Computed values

According to r2SCAN+rVV10, a periodic anatase TiO₂/GeO₂ (100) heterostructure (repeating sequence of 3 then 1 cation planes, unstressed cell) (remark: not checked against measurements) has an energy relative to 0.75 anatase TiO2 + 0.25 rutile GeO2 of 96.8 meV per formula unit.